Computed values

DFT-r2SCAN predicts that MgCoO<sub>3</sub> (Cmcm) has a modulus of elasticity in shear of 92 GPa and a tensile modulus of 241 GPa.
DFT-r2SCAN gives Pd<sub>3</sub>Pt<sub>4</sub> (P6<sub>3</sub>/m) a D<sub>calc</sub> of 17.17 g/cm^3, an energy above the convex hull of competing phases of 67 meV per atom, an E<sub>coh</sub> of 4.97 eV atom⁻¹ and a DOS at the Fermi level of 1.75 per eV per atom.
DFT-r2SCAN predicts that the MnAuSn (100) surface (F-43m) has a γ<sub>surf</sub> of 1.04 J/m^2.
DFT-r2SCAN gives Ti<sub>5</sub>Sn<sub>3</sub>O (P6<sub>3</sub>/mcm) a volume of 16.6 Å3/atom.
DFT-r2SCAN predicts that Ag<sub>18</sub>CuN<sub>6</sub>Se<sub>5</sub>O<sub>18</sub> (P3) has an E<sub>coh</sub> of 3.10 eV atom⁻¹.
r2SCAN+rVV10 gives Au<sub>7</sub>Zn (Fm-3m) a formation energy from the elements of -0.05 eV atom⁻¹.
r2SCAN+rVV10 predicts that Au<sub>2</sub>Bi<sub>3</sub>Sb (R-3) has a volume of 27.1 Å3/atom.
DFT-r2SCAN gives La6CoIn2 (C2/m) a formation energy from the elements of -0.36 eV atom⁻¹.
DFT-r2SCAN gives the SrPd<sub>4</sub>Si<sub>2</sub> (201) surface (P4<sub>2</sub>/mnm) a WF of 3.60 eV.
r2SCAN+D4 gives TmBiTe3 (P21/m) (remark: 4f moments left out) a net sheet magnetisation of a free-standing layer of 0 μB per nm².
OFR2 predicts that NiRh<sub>2</sub> (Immm) has a calculated energy gap of 0.00 eV.
DFT-r2SCAN predicts that the (133) surface of Ca2TmCu6Ge6 (Fmmm) has an adsorption energy of H<sub>2</sub>O calculated with the r²SCAN functional of -0.86 eV, an adsorption energy of NH<sub>3</sub> calculated with the r²SCAN functional of -1.08 eV and a H<sub>2</sub>O adsorption energy minus NH<sub>3</sub> adsorption energy with the r2SCAN meta-GGA functional of 0.221 eV.
the study of adsorption in HSE06 (starting from r2SCAN's structures) predicts that the (110) surface of MgCd2ZnTe4 (I-4) has a CO adsorption energy (HSE06) of -0.38 eV.
DFT-r2SCAN gives Na<sub>2</sub>CuTaSe<sub>4</sub> (C2/c) a formation energy from the elements of -0.96 eV atom⁻¹.
r2SCANh gives Li<sub>3</sub>CuNb<sub>8</sub>O<sub>22</sub> (P1) a calculated minimum direct energy gap of 2.72 eV, a calculated band gap including spin-orbit coupling of 2.66 eV, a D<sub>calc</sub> of 4.75 g/cm^3 and an energy above the convex hull of competing phases of 48 meV per atom.
DFT-r2SCAN predicts that double perovskite strontium copper tellurate has a D<sub>calc</sub> of 6.11 g/cm^3, an energy above the convex hull of competing phases of -3 meV per atom and an E<sub>coh</sub> of 4.71 eV atom⁻¹.
r2SCAN+U gives the (01-12) surface of delafossite CuFeO2 (R-3m) a γ<sub>surf</sub> of 0.76 J/m^2.
r2SCAN+rVV10, without spin-orbit coupling, averaged at 300 K, over all directions predicts that NaTlS<sub>3</sub> (Cmc2<sub>1</sub>) has an average effective mass of holes of 1.30 mₑ.
r2SCAN, against HSE06's band edges gives the copper interstitial in chalcopyrite ZnSiAs<sub>2</sub> an E<sub>C</sub> − E<sub>D</sub> of 0.28 eV, a depth of the defect's deepest level from the nearer band edge of 0.28 eV and an acceptor level position above E<sub>v</sub> of 1.59 eV.
RPBE predicts that the Rh<sub>5</sub>Si<sub>3</sub> (041) surface (Pbam) (remark: on (041), C next to Rh, O to Rh and Si) has an E<sub>ads</sub>(dissociated CO<sub>2</sub>, adjacent fragments, RPBE) of -0.15 eV.
DFT-r2SCAN predicts that the (001) surface of MnCoB (Fmmm) has a γ<sub>surf</sub> of 2.66 J/m^2.
DFT (LDA) gives the Lu<sub>2</sub>Ni<sub>2</sub>Al (112) surface (Immm) (treated as non-magnetic) a WF of 3.98 eV.
DFT-r2SCAN predicts that CoIn<sub>4</sub> (P4/mmm) (treated as non-magnetic) has a volume of 22.8 Å3/atom.
r2SCAN+rVV10 gives Pt3CuAs8 (R-3) a bulk modulus B<sub>0</sub> of 138 GPa.